DFT results

Crystal; System; Functional; Total energy per atom referenced to zero strain [meV/atom]; avg. in-plane stress (+ = tension) [GPa]
cubic perovskite LaAlO3; (111) plane strained biaxially by +1%; RPBE+D3; 2.675; 4.125